First-principles data

| Compound | System | Theory | Remark | Result |
|---|---|---|---|---|
| non-crystalline SiO₂ with 4.1 surface OH groups per square nanometer | reaction O-H* + MoO2Cl2 → O-MoO2Cl* + HCl at a full inhibitor layer of aniline (bound by aniline + OH* → C6H6N* + H2O; 3.4 per nm²), 1.45 nm² cell, gas at 10 Pa | transition-state theory on ωB97M-V//r2SCAN+rVV10 | not checked against measurements; one patch of a glass that a learned potential made; the slab has a lower form; with estimated vibrations | kB T² d ln k/dT for the reaction from the adsorbed state at 400 °C 1.65 eV; common logarithm of the forward reaction rate coefficient (per second, from the adsorbed state) at 400 °C 0.0; log10(k_rev/s⁻¹) at 400 °C 3.5; log10 of the fraction of impinging molecules that react at 400 °C -12.8 |
| clean Ru(0001) surface | reaction HfCl4 → HfCl3* + Cl* at a full inhibitor layer of CF3COOH (bound by CF3COOH → C2O2F3* + ½ H2; 6.3 per nm²), less one molecule per cell,, 1.57 nm² cell, gas at 10 Pa | transition-state theory on optB88-vdW//r2SCAN+rVV10 | not checked against measurements; from a constrained structure, not a true saddle; includes a rearrangement of the surface; the inhibitors move aside, over an unknown barrier; the top may be a constrained point on the way into the layer; with estimated vibrations | kB T² d ln k/dT for the reaction from the adsorbed state at 250 °C 1.02 eV; common logarithm of the forward reaction rate coefficient (per second, from the adsorbed state) at 250 °C 3.1; log10(k_rev/s⁻¹) at 250 °C -1.4; log10 of the fraction of impinging molecules that react at 250 °C -10.3 |
| amorphous Si3N4 with 4.3 NH2 and 4.3 NH per nm² | reaction [C5H9O2]* + Mo(CO)6 → [C5H9O2]Mo(CO)5* + CO at a full inhibitor layer of pivalic acid (bound by tBuCOOH + NH2* → C5H9O2* + NH3; 3.4 per nm²), less one molecule per cell,, 1.16 nm² cell, gas at 10 Pa | transition-state theory on r2SCAN+rVV10 | not checked against measurements; its edge-sharing tetrahedra may be unusually reactive; one patch of a glass that a learned potential made; the slab has a lower form; with estimated vibrations | kB T² d ln k/dT for the reaction from the adsorbed state at 250 °C 1.36 eV; log10(A / s⁻¹) for the reaction from the adsorbed state at 250 °C 12.6; common logarithm of the forward reaction rate coefficient (per second, from the adsorbed state) at 250 °C -0.6; log10(k_rev/s⁻¹) at 250 °C 8.8; log10 of the fraction of impinging molecules that react at 250 °C -12.5 |